an extra Rh atom in amorphous MoN, relaxed from the largest voids, mean over sites; DFT (r2SCAN) (remark: a learned potential made the glass); Bader effective charge of Rh at the easiest hop's saddle, positive for electron loss 0.00 e; Bader atomic volume of Rh at the saddle point of the lowest-barrier jump 16.0 Å3; m_Rh at the transition state (TS) of the lowest-barrier hop 0.0 μ_B; nearest-neighbor distance of Rh at the saddle point of the lowest-barrier hop 2.06 Å
a-C:H with 36 at.% H (modeled as C96H54), reaction C=C + H2O → C(OH)-CH of one molecule with one C=C bond, at one 1.34 Å bond picked as typical, with the attacked C bonded to 1 H and 2 C, and the double bond's other C to 3 C at angles of 117° and 126° to the bond, before the molecule comes; r²SCAN+rVV10 (remark: the glass is a bond-switching model); Bader charge on the attacked C atom 0.12 e; Bader charge of the double bond's other C -0.17 e
CH3CH(CH3)C(CH3)CH3* dissociation to CH3C(CH3)C(CH3)CH3* + H* over the Ru/Si-terminated CsCl-type RuSi(110) slab; harmonic transition-state theory on rev-vdW-DF2 (remark: this method missed its lab check on barriers); 200 °C forward rate constant, log10(k/s⁻¹) 12.5; 300 °C forward rate constant, log10(k/s⁻¹) 12.8; 400 °C forward rate constant, log10(k/s⁻¹) 13.1; log10 of the reverse reaction rate per site in s⁻¹ at unit coverages and 300 °C 11.8
clean monoclinic HfO2(001), ordered monolayer of the thiol C12H26S (R-SH → RS* + H*, R = dodecyl, H* on a surface anion), 2.53 molecules per nm², 2 per cell; BEEF-vdW on rev-vdW-DF2 geometries (remark: this kind of calculation missed its lab check; such changes were mostly too negative; includes a rearrangement of the surface); WF shift vs. uncoated substrate (flat-band vacuum-level step) -0.68 eV
reaction Mo(C6H6)* → Mo* + C6H6* on Mo/N-terminated β-Mo2N(001); optB88-vdW//rev-vdW-DF2 (remark: the same calculation in rev-vdW-DF2 missed its lab check; DFT didn't follow the whole path); Ea from the adsorbed reactant 0.57 eV
amorphous In-Ga-Zn oxide (In:Ga:Zn = 1:1:4), O atom (bonded to 1 Ga and 2 Zn at 1.81 to 1.95 Å), defect-free, quenched sample 4; r²SCAN with semicore states (remark: such values missed their lab check; a learned potential made the glass); C_Q (e²qQ/h) of ¹⁷O 5.21 MHz
gas-phase dissociative attachment (e + C2F5CN → CN⁻ + C2F5), parent molecule: pentafluoropropionitrile; r²SCAN-D4//ωB97X-D3(BJ) (remark: not checked against measurements); thermochemical threshold at 0 K 0.74 eV
gaseous TaCl(OMe)⁺, triplet, cation of: chloro(methoxo)tantalum; ωB97X-D3(BJ); zero-point vibrational energy 1.179 eV; lowest harmonic wavenumber ν̃_min 47 1/cm; highest ν_harm 3209 1/cm
O2 on clean TiN(100), coverage 0.86 per nm², intact; RPBE (remark: the same calculation in r2SCAN+rVV10 missed its lab check); adsorption energy (negative if bound) -2.39 eV
AlI⁺ + O + 2e⁻ channel in electron ionization of gaseous AlOI; r²SCAN-D4//ωB97X-D3(BJ) (remark: not checked against measurements); thermochemical threshold at 0 K 13.16 eV
4-formula-unit SrTiO3 perovskite supercell with 1 Hf substituted for Ti, (111) film clamped to the lattice of SrRuO3, space group P1, pseudocubic axes a ≤ b ≤ c, single domain at 0 K and fixed strain; DFT-LDA (remark: the same calculation in r2SCAN+rVV10 missed its lab check; functionals disagree over twofold along one direction; for one orientation of the dopants; the cell is polar, so this may be a frozen ferroelectric's response; omits the quantum motion that keeps real SrTiO3 non-polar); ⟨εs⟩ 185; static dielectric constant perpendicular to the film 213; εs along a 286; static dielectric constant along b 200; static εr along c 69.8
AlN in P63mc, wurtzite structure, in shear on (11-20) along [0001], other stresses relaxed; DFT (r2SCAN) (remark: past the first instability in r2SCAN); strain along the plane normal under 28% shear -5.4 %; strain along the plane normal under 31.5% shear -8.0 %; strain along the plane normal under 35% shear -19.5 %